Simulation summary

When a sheet of InAsS4 is calculated with r2SCAN+D3(BJ) (remark: doubtful: the average over energy may be far from the value at the Fermi level itself, and can even change the other way), the electronic density of states near the Fermi level (within about 0.2 eV) is 0.249 states/eV per atom.
When WPBr (P-6m2) is calculated with optB88-vdW, the electronic density of states near the Fermi level (within about 0.2 eV) is 0.904 states/eV per atom.
When anti-CdI2-type Ti2O (+0.5% biaxial strain in the (0001) plane) is calculated with LDA, the electronic density of states near the Fermi level (within about 0.2 eV) is 0.358 states/eV per atom, the E_strained − E_unstrained is 0.671 meV/atom and the mean in-plane stress σ_∥ (positive = tensile) is 1.832 GPa.
We ran WC on L12 TaIr3 (Pm-3m) (+0.75% biaxial strain in the (001) plane) and found that its electronic density of states near the Fermi level (within about 0.2 eV) is 0.373 states/eV per atom and its Fermi velocity averaged over the Fermi surface is 6.007 10⁵ m/s.
We ran PBEsol on BiNbAs2Cl2 (P-6m2) and found that its electronic density of states near the Fermi level (within about 0.2 eV) is 0.538 states/eV per atom.
When CdPbO2 (cadmium lead oxide) (P4/mmm) is calculated with PBE, the electronic density of states near the Fermi level (within about 0.2 eV) is 0.095 states/eV per atom.
When InB4Ge (Pmmm) (on the lattice of CdB4Ge) is calculated with PBE, the electronic density of states near the Fermi level (within about 0.2 eV) is 0.282 states/eV per atom.
When MoSnS3Se (P3m1) (on the lattice of VSnS3Se) is calculated with PBE+D3(BJ) (remark: doubtful), the electronic density of states near the Fermi level (within about 0.2 eV) is 0.183 states/eV per atom.